compound  symmetry  method  cell volume per atom [Å³/atom]
Nb2VCoP2  Pmc21  r²SCAN  13.3
Cs2LiLaSb2  Ibam  r²SCAN  42.8